Computed values

With binary-encounter-Bethe (BEB) theory on G0W0 levels//ωB97X-D3(BJ), we obtain for gaseous BI2 (name: boron diiodide) (remark: not checked against measurements) an electron energy at the peak of the ionization cross section of 54 eV.

Calculations on gaseous GeF3Br (name: bromotrifluorogermane) with binary-encounter-Bethe (BEB) theory on G0W0 levels//ωB97X-D3(BJ) (remark: not checked against measurements) yield an electron energy at the peak of the ionization cross section of 92 eV.

With binary-encounter-Bethe (BEB) theory on G0W0 levels//ωB97X-D3(BJ), we obtain for gaseous SnCl3(hfac) (name: trichloro(hexafluoroacetylacetonato)tin) (remark: not checked against measurements) an electron energy at the peak of the ionization cross section of 90 eV.

With binary-encounter-Bethe (BEB) theory on G0W0 levels//ωB97X-D3(BJ), we obtain for gaseous PbH4 (name: lead tetrahydride) (remark: not checked against measurements; too low, as an outer core shell is left out) an electron energy at the peak of the ionization cross section of 54 eV.

Calculations on gaseous In(CF3)2 (name: bis(trifluoromethyl)indium) with binary-encounter-Bethe (BEB) theory on G0W0 levels//ωB97X-D3(BJ) (remark: not checked against measurements) yield an electron energy at the peak of the ionization cross section of 111 eV.

With binary-encounter-Bethe (BEB) theory on G0W0 levels//ωB97X-D3(BJ), we obtain for gaseous GaF2Cl (name: chlorodifluorogallium) (remark: not checked against measurements) an electron energy at the peak of the ionization cross section of 98 eV.

With binary-encounter-Bethe (BEB) theory on G0W0 levels//ωB97X-D3(BJ), we obtain for gaseous Mg(OMe) (name: methoxomagnesium) (remark: not checked against measurements) an electron energy at the peak of the ionization cross section of 64 eV.

Calculations on gaseous BCl2(OEt) (name: dichloro(ethoxy)borane) with binary-encounter-Bethe (BEB) theory on G0W0 levels//ωB97X-D3(BJ) (remark: not checked against measurements) yield an electron energy at the peak of the ionization cross section of 76 eV.

With binary-encounter-Bethe (BEB) theory on G0W0 levels//ωB97X-D3(BJ), we obtain for gaseous AsMe2(OiPr) (name: isopropoxydimethylarsine) (remark: not checked against measurements) an electron energy at the peak of the ionization cross section of 72 eV.

Calculations on gaseous GaEt2 (name: diethylgallium) with binary-encounter-Bethe (BEB) theory on G0W0 levels//ωB97X-D3(BJ) (remark: not checked against measurements) yield an electron energy at the peak of the ionization cross section of 70 eV.

With binary-encounter-Bethe (BEB) theory on G0W0 levels//ωB97X-D3(BJ), we obtain for gaseous SrF2 (name: strontium difluoride) (remark: not checked against measurements) an electron energy at the peak of the ionization cross section of 90 eV.

Calculations on gaseous SnMe2(OH) (name: hydroxodimethyltin) with binary-encounter-Bethe (BEB) theory on G0W0 levels//ωB97X-D3(BJ) (remark: not checked against measurements) yield an electron energy at the peak of the ionization cross section of 70 eV.

With binary-encounter-Bethe (BEB) theory on G0W0 levels//ωB97X-D3(BJ), we obtain for gaseous Ga(OEt)3 (name: triethoxogallium) (remark: not checked against measurements) an electron energy at the peak of the ionization cross section of 81 eV.

Calculations on gaseous CMe (name: methylcarbon) with binary-encounter-Bethe (BEB) theory on G0W0 levels//ωB97X-D3(BJ) (remark: not checked against measurements) yield an electron energy at the peak of the ionization cross section of 72 eV.

With binary-encounter-Bethe (BEB) theory on Hartree-Fock orbitals with an ωB97M-V threshold, we obtain for gaseous SeH(NiPr2) (name: (diisopropylamido)hydridoselenium) (remark: not checked against measurements) an electron energy at the peak of the ionization cross section of 72 eV.

With binary-encounter-Bethe (BEB) theory on G0W0 levels//ωB97X-D3(BJ), we obtain for gaseous P(vinyl)2 (name: divinylphosphorus) (remark: not checked against measurements) an electron energy at the peak of the ionization cross section of 66 eV.

Calculations on gaseous Al(nPr)Cl (name: chloro(propyl)aluminium) with binary-encounter-Bethe (BEB) theory on G0W0 levels//ωB97X-D3(BJ) (remark: not checked against measurements) yield an electron energy at the peak of the ionization cross section of 66 eV.

Calculations on gaseous SiMeEt (name: ethyl(methyl)silicon) with binary-encounter-Bethe (BEB) theory on G0W0 levels//ωB97X-D3(BJ) (remark: not checked against measurements) yield an electron energy at the peak of the ionization cross section of 64 eV.

With binary-encounter-Bethe (BEB) theory on G0W0 levels//ωB97X-D3(BJ), we obtain for gaseous BCl2(O2CH) (name: dichloro(formato)borane) (remark: not checked against measurements) an electron energy at the peak of the ionization cross section of 82 eV.

Calculations on gaseous ZnMe(NSi2H6) (name: (disilylamido)(methyl)zinc) with binary-encounter-Bethe (BEB) theory on G0W0 levels//ωB97X-D3(BJ) (remark: not checked against measurements) yield an electron energy at the peak of the ionization cross section of 72 eV.

With binary-encounter-Bethe (BEB) theory on G0W0 levels//ωB97X-D3(BJ), we obtain for gaseous Ge(SiMe3)Cl3 (name: trichloro(trimethylsilyl)germane) (remark: not checked against measurements) an electron energy at the peak of the ionization cross section of 67 eV.

Calculations on gaseous InMe(tBu) (name: (tert-butyl)(methyl)indium) with binary-encounter-Bethe (BEB) theory on G0W0 levels//ωB97X-D3(BJ) (remark: not checked against measurements) yield an electron energy at the peak of the ionization cross section of 70 eV.

With binary-encounter-Bethe (BEB) theory on G0W0 levels//ωB97X-D3(BJ), we obtain for gaseous AlCl(OH2) (name: aquachloroaluminium) (remark: not checked against measurements) an electron energy at the peak of the ionization cross section of 62 eV.

Calculations on gaseous SiBrI2 (name: bromodiiodosilyl radical) with binary-encounter-Bethe (BEB) theory on G0W0 levels//ωB97X-D3(BJ) (remark: not checked against measurements) yield an electron energy at the peak of the ionization cross section of 54 eV.